Calculated properties

crystal	symmetry	case	functional	remark	result	experiment
rhombohedral NaSn2As2	R-3m	+2.4% axial strain in the [1-100] direction	GGA-PBEsol	-	electronic density of states near the Fermi level (within about 0.2 eV) 0.277 states/eV per atom; energy relative to the unstrained structure 2.155 meV/atom; σ_uniaxial (tensile > 0) 1.108 GPa	-
monoclinic Mg2CdZnO4	Pm	-1% biaxial strain parallel to (001)	GGA-PBEsol	-	first-shell Mg bond distance (max.) 2.015 angstrom; strain component in the direction normal to (001) 1.109 %	-
RuRhAl2	P4/mmm	at 12 GPa	GGA-PBEsol	-	calculated band-gap energy 0.00 eV	-
rhombohedral In4AuSb5	R3m	at the lattice parameters of In4GaSb5	vdW-DF	-	electronic density of states near the Fermi level (within about 0.2 eV) 0.484 states/eV per atom	-
Sb2Te3	Pnma	-	PBE+D3(BJ)	-	m_e* 0.20 m_0	-
monoclinic InGaSeTe	Cm	-	RPBE+D3	doubtful: the gap is so narrow that the bands may be inverted	reciprocal of the direction-averaged inverse hole effective mass 0.095 m_0	-
tetragonal barium metatitanate	P4mm	+3.6% [110]/[001] shear strain	GGA-PBEsol	-	static dielectric constant ε_0 53.9	unstrained BaTiO3 (P4mm): static permittivity = 1700 (ceramic, 298 K)
trigonal Sn2SbAuSe5	P3m1	-	GGA-PBEsol	-	electronic density of states near the Fermi level (within about 0.2 eV) 0.444 states/eV per atom	-
PdTaNbSe6	-	free-standing 2D crystal	GGA-PBE	-	vacuum work function 5.07 eV	-
Li2Fe2PAs	P4mm	-0.75% uniaxial strain along [001]	GGA-PBE	-	calculated band-gap energy 0.00 eV	-
rhombohedral SnGe4STe4	R3m	-	LDA	doubtful: it includes the strain energy of another functional's geometry	E_form -0.19 eV atom⁻¹	-
trigonal W4SeTe7	P3m1	-	revTPSS	doubtful	reciprocal of the direction-averaged inverse hole effective mass 1.350 m_0	-